Simulation summary

compound	system	theory	result
fourth intermediate in the aqueous cleavage of the Si-N bond of SiF3-N(SiH3)2 (a cluster model of silicon nitride) by H2O2 (keeping its O-O bond)	3 further explicit waters, etchant at 1 mol/L, associative path; at this point: adduct	ωB97M-V/SMD//B3LYP-D4	Si-N Wiberg bond order (bond to the leaving group) 0.43; intrinsic atomic orbital charge on the central Si 1.92 e; intrinsic atomic orbital charge on the leaving N -1.09 e
intermediate formed in water when H3PO4 cleaves the Si-N bond of Si(OH)3-NH2 (cluster model of Si3N4)	no further explicit waters, etchant at 1 mol/L, associative path; at this point: adduct	ωB97M-V/SMD//B3LYP-D4	Si-N Wiberg bond order (bond to the leaving group) 0.44; intrinsic atomic orbital charge on the central Si 1.87 e; intrinsic atomic orbital charge on the leaving N -0.77 e
first TS of Si-N bond scission by the OH⁻ ion in aqueous solution (SiF3-NHSiH3 cluster model of silicon nitride)	2 further explicit waters, etchant at 1 mol/L, associative path; at this point: Si-O forms and H transfer	ωB97M-V/SMD//B3LYP-D4	Si-N Wiberg bond order (bond to the leaving group) 0.89; intrinsic atomic orbital charge on the central Si 2.04 e; intrinsic atomic orbital charge on the leaving N -1.24 e; Si-O Wiberg bond order (forming bond) 0.07
fourth intermediate in the aqueous cleavage of the Si-N bond of Si(NHSiH3)(NH2)2-NH2 (a cluster model of silicon nitride) by HF with H3PO4	3 further explicit waters, etchant at 1 mol/L, its parts already together, associative path; at this point: adduct	ωB97M-V/SMD//B3LYP-D4	Si-N Wiberg bond order (bond to the leaving group) 0.54; intrinsic atomic orbital charge on the central Si 1.79 e; intrinsic atomic orbital charge on the leaving N -0.79 e; Si-F Wiberg bond order (new bond) 0.47
the fourth transition state in the aqueous cleavage of the Si-N bond of SiF3-NHSiF3 (a cluster model of silicon nitride) by HF2⁻	3 further explicit waters, etchant at 1 mol/L, associative path; at this point: 2 H transfers	ωB97M-V/SMD//B3LYP-D4	Si-N Wiberg bond order (bond to the leaving group) 0.47; intrinsic atomic orbital charge on the central Si 1.97 e; intrinsic atomic orbital charge on the leaving N -1.13 e
first intermediate in the aqueous cleavage of the Si-N bond of Si(NH2)2(OH)-NH2 (a cluster model of silicon nitride) by HO2⁻ (keeping its O-O bond)	3 further explicit waters, etchant at 1 mol/L, associative path; at this point: adduct	ωB97M-V/SMD//B3LYP-D4	Si-N Wiberg bond order (bond to the leaving group) 0.71; intrinsic atomic orbital charge on the central Si 1.73 e; intrinsic atomic orbital charge on the leaving N -1.00 e
the fourth transition state in the aqueous cleavage of the Si-N bond of SiF3-N(CH3)SiH3 (a cluster model of SiCN) by F⁻	3 further explicit waters, etchant at 1 mol/L, associative path; at this point: Si-N breaks	ωB97M-V/SMD//B3LYP-D4	Si-N Wiberg bond order (bond to the leaving group) 0.04; intrinsic atomic orbital charge on the central Si 2.03 e; intrinsic atomic orbital charge on the leaving N -0.85 e
second reaction intermediate for hydrolysing the Si–N bond of SiF3–NHBH2 (a cluster representing SiBN) under acid conditions with H3O⁺ in water	3 further explicit waters, etchant at 1 mol/L, associative path; at this point: adduct	ωB97M-V/SMD//B3LYP-D4	Si-N Wiberg bond order (bond to the leaving group) 0.64; intrinsic atomic orbital charge on the central Si 1.95 e; intrinsic atomic orbital charge on the leaving N -0.94 e
second intermediate minimum on the reaction path for Si–N bond rupture by H2O with H3PO4 assistance in the water-solvated SiN_x model cluster SiF3-NHSi(OH)3	3 further explicit waters, etchant at 1 mol/L, associative path; at this point: adduct	ωB97M-V/SMD//B3LYP-D4	Si-N Wiberg bond order (bond to the leaving group) 0.48; intrinsic atomic orbital charge on the central Si 2.02 e; intrinsic atomic orbital charge on the leaving N -0.98 e; Si-O Wiberg bond order (new bond) 0.64
the second intermediate in the aqueous cleavage of the Si-N bond of Si(OSiH3)(NH2)2-NHSiH3 (a cluster model of silicon oxynitride) by H2PO4⁻	3 further explicit waters, etchant at 1 mol/L, associative path; at this point: adduct	ωB97M-V/SMD//B3LYP-D4	Si-N Wiberg bond order (bond to the leaving group) 0.44; intrinsic atomic orbital charge on the central Si 1.78 e; intrinsic atomic orbital charge on the leaving N -0.95 e
intermediate in the aqueous cleavage of the Si-N bond of Si(NH2)3-NH2 (a cluster model of silicon nitride) by acid hydrolysis with H3O⁺	no further explicit waters, etchant at 1 mol/L, associative path; at this point: adduct	ωB97M-V/SMD//B3LYP-D4	Si-N Wiberg bond order (bond to the leaving group) 0.44; intrinsic atomic orbital charge on the central Si 1.74 e; intrinsic atomic orbital charge on the leaving N -0.76 e; Si-O Wiberg bond order (new bond) 0.68
first transition state in the aqueous cleavage of the Si-N bond of Si(OSiH3)3-NHSiH3 (a cluster model of silicon oxynitride) by two HF	3 further explicit waters, etchant at 1 mol/L, its parts already together, associative path; at this point: Si-F forms	ωB97M-V/SMD//B3LYP-D4	Si-N Wiberg bond order (bond to the leaving group) 0.54; intrinsic atomic orbital charge on the central Si 1.90 e; intrinsic atomic orbital charge on the leaving N -0.96 e; Si-F Wiberg bond order (forming bond) 0.12
the first intermediate in the aqueous cleavage of the Si-N bond of Si(NH2)2(OH)-N(SiH3)2 (a cluster model of silicon nitride) by F⁻ with NH4⁺	3 further explicit waters, etchant at 1 mol/L, its parts already together, associative path; at this point: adduct	ωB97M-V/SMD//B3LYP-D4	Si-N Wiberg bond order (bond to the leaving group) 0.65; intrinsic atomic orbital charge on the central Si 1.80 e; intrinsic atomic orbital charge on the leaving N -1.34 e; Si-F Wiberg bond order (new bond) 0.49
second transition state in the aqueous cleavage of the Si-N bond of Si(OSi(OH)3)(OH)2-NHSiH3 (a cluster model of nitride with silica on it) by HF2⁻ with NH4⁺	3 further explicit waters, etchant at 1 mol/L, its parts already together, associative path; at this point: Si-N breaks	ωB97M-V/SMD//B3LYP-D4	Si-N Wiberg bond order (bond to the leaving group) 0.20; intrinsic atomic orbital charge on the central Si 1.94 e; intrinsic atomic orbital charge on the leaving N -0.97 e
the second transition state in the aqueous cleavage of the Si-N bond of Si(NH2)(OH)2-NH2 (a cluster model of silicon nitride) by water (helped by NH3)	3 further explicit waters, etchant at 1 mol/L, associative path; at this point: H transfer	ωB97M-V/SMD//B3LYP-D4	Si-N Wiberg bond order (bond to the leaving group) 0.36; intrinsic atomic orbital charge on the central Si 1.78 e; intrinsic atomic orbital charge on the leaving N -0.76 e
the intermediate in the aqueous cleavage of the Si-N bond of Si(OPO(OH)2)(OH)2-NHSiH3 (a cluster model of nitride in phosphoric acid) by OH⁻ with N(CH3)4⁺	3 further explicit waters, etchant at 1 mol/L, its parts already together, associative path; at this point: adduct	ωB97M-V/SMD//B3LYP-D4	Si-N Wiberg bond order (bond to the leaving group) 0.39; intrinsic atomic orbital charge on the central Si 1.83 e; intrinsic atomic orbital charge on the leaving N -0.94 e
sixth transition state in the aqueous cleavage of the Si-N bond of SiF2-NH in the ring SiF2NH(SiH2NH) (a cluster model of silicon nitride) by water (helped by H3PO4)	3 further explicit waters, etchant at 1 mol/L, associative path; at this point: Si-N breaks	ωB97M-V/SMD//B3LYP-D4	Si-N Wiberg bond order (bond to the leaving group) 0.20; intrinsic atomic orbital charge on the central Si 1.95 e; intrinsic atomic orbital charge on the leaving N -1.00 e
third transition state in the aqueous cleavage of the Si-N bond of Si(NH2)3-NHSiH3 (a cluster model of silicon nitride) by HF with H3PO4	3 further explicit waters, etchant at 1 mol/L, its parts already together, associative path; at this point: Si-O forms and H transfer	ωB97M-V/SMD//B3LYP-D4	Si-N Wiberg bond order (bond to the leaving group) 0.80; intrinsic atomic orbital charge on the central Si 1.81 e; intrinsic atomic orbital charge on the leaving N -1.19 e; Si-O Wiberg bond order (forming bond) 0.09
the third intermediate in the aqueous cleavage of the Si-N bond of Si(NH2)(OH)2-N(SiH3)2 (a cluster model of silicon nitride) by two HF	3 further explicit waters, etchant at 1 mol/L, its parts already together, associative path; at this point: adduct	ωB97M-V/SMD//B3LYP-D4	Si-N Wiberg bond order (bond to the leaving group) 0.61; intrinsic atomic orbital charge on the central Si 1.85 e; intrinsic atomic orbital charge on the leaving N -1.33 e
the second intermediate in the aqueous cleavage of the Si-N bond of SiF3-NHSi(NH2)3 (a cluster model of silicon nitride) by acid hydrolysis with H3O⁺	3 further explicit waters, etchant at 1 mol/L, associative path; at this point: adduct	ωB97M-V/SMD//B3LYP-D4	Si-N Wiberg bond order (bond to the leaving group) 0.69; intrinsic atomic orbital charge on the central Si 1.97 e; intrinsic atomic orbital charge on the leaving N -1.19 e; Si-O Wiberg bond order (new bond) 0.68
initial intermediate in the scission of the Si-N bond of Si(NH2)2(OH)-NHSiH3, a molecular model of silicon nitride, by HF(aq)	2 further explicit waters, etchant at 1 mol/L, associative path; at this point: adduct	ωB97M-V/SMD//B3LYP-D4	Si-N Wiberg bond order (bond to the leaving group) 0.74; intrinsic atomic orbital charge on the central Si 1.77 e; intrinsic atomic orbital charge on the leaving N -1.19 e